HSE predicts that BaAu$_{3}$Si (C2/m, #12) has a density of states within about 0.4 eV of the Fermi energy of 0.381 states/eV per atom.